Computed values

formula  space group  functional  result
FeNi6Pt5  Immm  r2SCAN meta-GGA  density of states at the Fermi level with spin-orbit coupling 1.08 per eV per atom; E_coh (SOC) 4.95 eV per atom
rhombohedral K6SbF12  R-3  r2SCAN meta-GGA  density of states at the Fermi level with spin-orbit coupling 0.64 per eV per atom
orthorhombic HfZr3N  Pmn2_1  r2SCAN meta-GGA  density of states at the Fermi level with spin-orbit coupling 0.60 per eV per atom; E_coh (SOC) 6.34 eV per atom
tetragonal ScAuAs2  P4/nmm  r2SCAN meta-GGA  density of states at the Fermi level with spin-orbit coupling 0.32 per eV per atom
rhombohedral Hf2AlN  R-3m  r2SCAN meta-GGA  density of states at the Fermi level with spin-orbit coupling 0.33 per eV per atom; E_coh (SOC) 6.21 eV per atom
tetragonal Sc2IrSn  P4/mmm  r2SCAN meta-GGA  density of states at the Fermi level with spin-orbit coupling 0.57 per eV per atom
tetragonal Ba2AgAu3Ga4  P-4m2  r2SCAN meta-GGA  density of states at the Fermi level with spin-orbit coupling 0.53 per eV per atom
MgAg7Zn2Sb2  Cmmm  r2SCAN meta-GGA  density of states at the Fermi level with spin-orbit coupling 0.28 per eV per atom
Zr4CoNiBi2  Pm  r2SCAN meta-GGA  density of states at the Fermi level with spin-orbit coupling 0.61 per eV per atom
MnAu5  Cmmm  r2SCAN meta-GGA  density of states at the Fermi level with spin-orbit coupling 0.34 per eV per atom
orthorhombic YAuZn  Pnma  r2SCAN meta-GGA  density of states at the Fermi level with spin-orbit coupling 0.56 per eV per atom
monoclinic Y6As2PTe3  C2/m  r2SCAN+rVV10  density of states at the Fermi level with spin-orbit coupling 0.35 per eV per atom